{"formula": "FeSi2", "sg": "P4/mmm", "case": "Co substituting for Si, 1 in 16", "xc": "PBEsol+DMFT", "largest lasting moment of a d shell in the paramagnet [μB]": 0.483, "largest instantaneous moment of a d shell [μB]": 1.583}
{"formula": "MoIr2Co", "sg": "Cmcm", "xc": "PBEsol+DMFT", "largest lasting moment of a d shell in the paramagnet [μB]": 0.289, "largest instantaneous moment of a d shell [μB]": 1.756}
{"formula": "H2NiC2N4", "sg": "Pnnm", "xc": "PBEsol+DMFT", "largest lasting moment of a d shell in the paramagnet [μB]": 1.794, "largest instantaneous moment of a d shell [μB]": 1.859}
{"formula": "BaCrSn2F8", "sg": "P-1", "case": "point defect In_Sn, on 1 of 6 sublattice sites", "xc": "PBEsol+DMFT", "largest lasting moment of a d shell in the paramagnet [μB]": 3.872, "largest instantaneous moment of a d shell [μB]": 3.913}
{"formula": "LaTiGe", "sg": "P4/nmm", "case": "(100) face, 6.2 Å thin film", "xc": "PBEsol+DMFT", "largest lasting moment of a d shell in the paramagnet [μB]": 0.294, "largest instantaneous moment of a d shell [μB]": 1.661, "mass enhancement of the quasiparticles": 1.123}
{"formula": "LaRu", "sg": "P6_3/mmc", "case": "(11-20) face, 4.9 Å thin film", "xc": "PBEsol+DMFT", "largest lasting moment of a d shell in the paramagnet [μB]": 0.084, "largest instantaneous moment of a d shell [μB]": 1.516, "mass enhancement of the quasiparticles": 1.098}
{"formula": "corundum-type V2O3", "sg": "R-3c", "xc": "PBEsol+DMFT", "largest lasting moment of a d shell in the paramagnet [μB]": 1.618, "largest instantaneous moment of a d shell [μB]": 2.057, "mass enhancement of the quasiparticles": 4.870}
{"formula": "Ba2CuO4", "sg": "I4/mmm", "xc": "PBEsol+DMFT", "largest lasting moment of a d shell in the paramagnet [μB]": 0.000, "largest instantaneous moment of a d shell [μB]": 0.887, "mass enhancement of the quasiparticles": 1.069}
{"formula": "CrTiHfN3", "sg": "Cm", "xc": "PBEsol+DMFT", "largest lasting moment of a d shell in the paramagnet [μB]": 1.583, "largest instantaneous moment of a d shell [μB]": 2.270}
{"formula": "Y3RhGa3Sn2", "sg": "P-62m", "xc": "PBEsol+DMFT", "largest lasting moment of a d shell in the paramagnet [μB]": 0.060, "largest instantaneous moment of a d shell [μB]": 1.200, "mass enhancement of the quasiparticles": 1.026}
{"formula": "TiNb2Co4Ag", "sg": "C2/m", "xc": "PBEsol+DMFT", "largest lasting moment of a d shell in the paramagnet [μB]": 0.542, "largest instantaneous moment of a d shell [μB]": 1.749, "mass enhancement of the quasiparticles": 1.641}
{"formula": "Mn5Ge3", "sg": "Im-3m", "xc": "PBEsol+DMFT", "largest lasting moment of a d shell in the paramagnet [μB]": 2.607, "largest instantaneous moment of a d shell [μB]": 2.962}
{"formula": "Hf3TiAs4", "sg": "P3m1", "case": "(11-20) surface, 3.7 Å film", "xc": "PBEsol+DMFT", "largest lasting moment of a d shell in the paramagnet [μB]": 0.207, "largest instantaneous moment of a d shell [μB]": 1.592, "mass enhancement of the quasiparticles": 1.081}
{"formula": "MnGa", "sg": "R-3m", "case": "point defect Si_Ga (site 1 of 3), on 1 of 13 sublattice sites", "xc": "PBEsol+DMFT", "largest lasting moment of a d shell in the paramagnet [μB]": 2.688, "largest instantaneous moment of a d shell [μB]": 3.088}
{"formula": "FeCo7", "sg": "Fm-3m", "case": "point defect Ru_Fe, on 1 of 4 sublattice sites", "xc": "PBEsol+DMFT", "largest lasting moment of a d shell in the paramagnet [μB]": 1.815, "largest instantaneous moment of a d shell [μB]": 2.379}
{"formula": "IrCo6Ni5", "sg": "Cmmm", "xc": "PBEsol+DMFT", "largest lasting moment of a d shell in the paramagnet [μB]": 1.044, "largest instantaneous moment of a d shell [μB]": 1.694}
{"formula": "RhAl2", "sg": "P-62m", "xc": "PBEsol+DMFT", "largest lasting moment of a d shell in the paramagnet [μB]": 0.048, "largest instantaneous moment of a d shell [μB]": 1.122}
{"formula": "WP2", "sg": "C2/m", "case": "vanadium replacing W, 25% V-doped", "xc": "PBEsol+DMFT", "largest lasting moment of a d shell in the paramagnet [μB]": 0.250, "largest instantaneous moment of a d shell [μB]": 1.811}
{"formula": "ZrNbAlC", "sg": "P63mc", "xc": "PBEsol+DMFT", "largest lasting moment of a d shell in the paramagnet [μB]": 0.000, "largest instantaneous moment of a d shell [μB]": 1.691}
{"formula": "CaMn6As4", "sg": "P-6m2", "case": "point defect Ca_As⁰ (9-fold site), cell size N_atoms = 33", "xc": "PBEsol+DMFT", "remark": "not the ground state", "largest lasting moment of a d shell in the paramagnet [μB]": 3.341, "largest instantaneous moment of a d shell [μB]": 3.528}
{"formula": "YCuMnGe2", "sg": "I-4m2", "xc": "PBEsol+DMFT", "largest lasting moment of a d shell in the paramagnet [μB]": 3.113, "largest instantaneous moment of a d shell [μB]": 3.345}
{"formula": "Ti2Ru4Ni2Al3Si", "sg": "I4mm", "xc": "PBEsol+DMFT", "largest lasting moment of a d shell in the paramagnet [μB]": 0.067, "largest instantaneous moment of a d shell [μB]": 1.559, "mass enhancement of the quasiparticles": 1.137}
{"formula": "TlMnAlF6", "sg": "P312", "case": "point defect O_i⁰, cell size N_atoms = 27", "xc": "PBEsol+DMFT", "largest lasting moment of a d shell in the paramagnet [μB]": 4.915, "largest instantaneous moment of a d shell [μB]": 4.923}
{"formula": "Na2Li2RuO4", "sg": "C2/m", "case": "point defect Pt_Li, on 1 of 6 sublattice sites", "xc": "PBEsol+DMFT", "remark": "not the ground state", "largest lasting moment of a d shell in the paramagnet [μB]": 2.472, "largest instantaneous moment of a d shell [μB]": 2.754}
{"formula": "Y2MnCuC", "sg": "P4/mmm", "case": "point defect Cu_Mn⁰, cell size N_atoms = 30", "xc": "PBEsol+DMFT", "remark": "not the ground state", "largest lasting moment of a d shell in the paramagnet [μB]": 2.563, "largest instantaneous moment of a d shell [μB]": 2.987}
{"formula": "antiperovskite Ni3InN", "case": "point defect Cd_In, on 1 of 8 sublattice sites", "xc": "PBEsol+DMFT", "largest lasting moment of a d shell in the paramagnet [μB]": 0.059, "largest instantaneous moment of a d shell [μB]": 1.018}
{"formula": "HfCoPdIn", "sg": "F-43m", "case": "point defect Ni_Pd, on 1 of 8 sublattice sites", "xc": "PBEsol+DMFT", "largest lasting moment of a d shell in the paramagnet [μB]": 0.902, "largest instantaneous moment of a d shell [μB]": 1.575}
{"formula": "AgSnCrSe3", "sg": "Cmcm", "case": "(010) face, 7.2 Å thin film", "xc": "PBEsol+DMFT", "largest lasting moment of a d shell in the paramagnet [μB]": 3.245, "largest instantaneous moment of a d shell [μB]": 3.457}
{"formula": "Sc3Rh2", "case": "slab model of the (0001) surface, t ≈ 11 Å, outermost Sc atoms replaced with Lu", "xc": "PBEsol+DMFT", "largest lasting moment of a d shell in the paramagnet [μB]": 0.014, "largest instantaneous moment of a d shell [μB]": 1.165, "mass enhancement of the quasiparticles": 1.007}
{"formula": "infinite-layer SrCuO2", "xc": "PBEsol+DMFT", "largest lasting moment of a d shell in the paramagnet [μB]": 0.164, "largest instantaneous moment of a d shell [μB]": 0.749}
{"formula": "MnCo5Ga6", "sg": "Immm", "case": "(001) face, 12.0 Å thin film", "xc": "PBEsol+DMFT", "largest lasting moment of a d shell in the paramagnet [μB]": 3.023, "largest instantaneous moment of a d shell [μB]": 3.272}
{"formula": "LaRhAsF", "sg": "P4/nmm", "case": "(101) face, 10.9 Å thin film", "xc": "PBEsol+DMFT", "largest lasting moment of a d shell in the paramagnet [μB]": 0.069, "largest instantaneous moment of a d shell [μB]": 1.216, "mass enhancement of the quasiparticles": 1.065}